Crystal; Case; Functional; Remark; Relative free energy of the product complex (PC) at 25 °C, with the sum of the isolated reactants set to zero [kJ/mol]
H3O⁺-assisted cleavage of the Si–N bond of Si(NHSiH3)3-NH2 (a Si3N4 model cluster) by HF in water; microsolvated by 3 additional H2O, c(preassociated etchant) = 1 mol/L, associative path; r2SCAN-D4/SMD//B3LYP-D4; this method missed its lab check; -104.0
aqueous Ge(GeH3)(OH)2–H + F⁻ reaction (Ge–H scission, cluster model of germanium); 3 additional explicit water molecules, 1 M etchant, associative mechanism; ωB97M-V/C-PCM//B3LYP-D4; this method missed its lab check; -5.9
aqueous cleavage of the Si-O bond of SiF2-O in the ring SiF2O(SiH2O)3 (a cluster model of SiO2) by water (helped by H3PO4); 3 additional explicit water molecules, 1 M etchant, associative mechanism; PBE0-D3(BJ)/SMD//B3LYP-D4; this method missed its lab check; 22.4
reaction in water of the NH2O⁻ anion with the silicon nitride model compound Si(NH2)3-NH2 to break the Si–N bond; 3 additional explicit water molecules, 1 M etchant, associative mechanism; DLPNO-CCSD(T)/CBS//B3LYP-D4 plus ωB97M-V/SMD solvation; this method missed its lab check; -16.4
aqueous cleavage of the In-O bond of In(OH)2(H2O)-OZn(OH)(H2O)2 (a cluster model of an oxide of In, Ga, Zn or Sn, such as IGZO or ITO) by HF; microsolvated by 3 extra waters, 1 mol/L etchant, metal binds the entering ligand first; ωB97M-V/SMD//B3LYP-D4; "this method missed its lab check; includes the metal's uptake of water; the metal may hold too few waters; forms with a further bridge, which can be much lower, were left out"; -13.2
Si-O bond breaking by NH2O⁻(aq) in SiO2 modeled as a SiF3-OSi(OH)3 cluster; 3 additional explicit water molecules, 1 M etchant, associative mechanism; r2SCAN-D4/SMD//B3LYP-D4; this method missed its lab check; -83.6
aqueous cleavage of the Si-O bond of SiF3-OB(OH)3⁻ (a cluster model of borosilicate glass) by water; associative reaction in pure water with 3 more waters included explicitly; ωB97M-V/SMD//B3LYP-D4; this method missed its lab check; -1.2
aqueous cleavage of the Si-O bond of Si(OH)2-O in the ring Si(OH)2O(SiH2O)3 (a cluster model of SiO2) by HF; 3 additional explicit water molecules, 1 M etchant, associative mechanism; ωB97M-V/SMD//B3LYP-D4; this method missed its lab check; 11.3
scission of the germanium–oxygen bond in Ge(OH)3-OSi(OH)3 (a molecular model for the oxide of SiGe) by H3PO4 in water; 3 additional explicit water molecules, 1 M etchant, associative mechanism; r2SCAN-D4/SMD//B3LYP-D4; this method missed its lab check; 2.0
the aqueous cleavage of the Al-O bond of Al(OH)2(H2O)-OSi(OH)3 (a cluster model of a silicate of Al) by NH2OH (by its O); 3 further explicit waters, etchant at 1 mol/L, a path on which the metal first binds the new group; r2SCAN-D4/SMD//B3LYP-D4; "this method missed its lab check; includes the metal's uptake of water; the metal may hold too few waters; forms with a further bridge, which can be much lower, were left out"; -18.6
aqueous-phase Si–N bond breaking by HF in silicon nitride modeled by the Si(NH2)(OH)2-NHSiH3 cluster; 3 additional explicit water molecules, 1 M etchant, associative mechanism; LC-ωPBE-D3(BJ)/SMD//B3LYP-D4; this method missed its lab check; -71.5
H2SO4-facilitated splitting of the Si–N linkage of Si(OH)3-N(SiH3)2 (a molecular model of silicon nitride) by water in aqueous media; microsolvated by 3 additional H2O, c(preassociated etchant) = 1 mol/L, associative path; ωB97M-V/C-PCM//B3LYP-D4; this method missed its lab check; 0.5
cleavage of the Sn–O bond by H2O2 (O–O bond retained) in water for the Sn(OH)3-OSn(OH)3 cluster model of SnO2; microsolvated by 3 extra waters, 1 mol/L etchant, metal binds the entering ligand first; PBE0-D3(BJ)/SMD//B3LYP-D4; "this method missed its lab check; includes the metal's uptake of water; the metal may hold too few waters; forms with a further bridge, which can be much lower, were left out"; -27.2
aqueous Si(OH)F2-OSi(OH)3 + F⁻ reaction (Si–O cleavage, SiO2 cluster model); 3 additional explicit water molecules, 1 M etchant, associative mechanism; ωB97M-V/C-PCM//B3LYP-D4; this method missed its lab check; -24.5
aqueous-phase Si–N bond breaking by H3PO4 in silicon nitride modeled by the Si(OH)2F-NHSiH3 cluster; 3 additional explicit water molecules, 1 M etchant, associative mechanism; LC-ωPBE-D3(BJ)/SMD//B3LYP-D4; this method missed its lab check; -27.2
oxidation of the Ga–As bond in the GaAs cluster model Ga(OH)2(H2O)-AsH2 by H2O2 in aqueous solution; multistep oxidation in 1 M etchant with 4 extra explicit solvent waters; LC-ωPBE-D3(BJ)/SMD//B3LYP-D4; "this method missed its lab check; includes the metal's uptake of water; the metal may hold too few waters"; -321.6
the aqueous cleavage of the Si-Si bond of Si(SiH3)(OH)2-SiH3 (a cluster model of silicon) by NH2O⁻; 3 further explicit waters, etchant at 1 mol/L, associative path; ωB97M-V/SMD//B3LYP-D4; this method missed its lab check; -122.8
reaction SiH2(SiH3)-SiH3 + NH2O⁻ (Si-Si cleavage, aqueous, Si cluster model); 3 additional explicit water molecules, 1 M etchant, associative mechanism; r2SCAN-D4/SMD//B3LYP-D4; this method missed its lab check; -49.1
Ge-Si bond breaking by OH⁻(aq) in SiGe modeled as a Ge(SiH3)2F-SiH3 cluster; 3 additional explicit water molecules, 1 M etchant, associative mechanism; ωB97M-V/SMD//B3LYP-D4; this method missed its lab check; -23.8
the aqueous cleavage of the Ge-Ge bond of GeH3-GeH3 (a cluster model of germanium) by HF; 3 further explicit waters, etchant at 1 mol/L, direct path with no adduct; LC-ωPBE-D3(BJ)/SMD//B3LYP-D4; "this method missed its lab check; a structure keeps a stray imaginary mode"; 29.7
Si-C bond breaking by HF2⁻(aq) in SiCN modeled as a Si(NH2)3-CH2SiH3 cluster; 3 additional explicit water molecules, 1 M etchant, associative mechanism; ωB97M-V/SMD//B3LYP-D4; this method missed its lab check; -105.9
HCl attack on a GeCl3-OGeH3 cluster representing GeO2 with Ge–O bond rupture in aqueous medium; microsolvated by 3 additional H2O, c(preassociated etchant) = 1 mol/L, associative path; PBE0-D3(BJ)/SMD//B3LYP-D4; this method missed its lab check; 31.7
cleavage of the Ge–O bond by H2O2 (O–O bond retained) in water for the GeCl3-OGeH3 cluster model of GeO2; 3 additional explicit water molecules, 1 M etchant, associative mechanism; LC-ωPBE-D3(BJ)/SMD//B3LYP-D4; this method missed its lab check; 44.4
HF attack on a Si(NH2)3-NHBH2 cluster representing SiBN with Si–N bond rupture in aqueous medium; 3 additional explicit water molecules, 1 M etchant, associative mechanism; PBE0-D3(BJ)/SMD//B3LYP-D4; this method missed its lab check; -86.2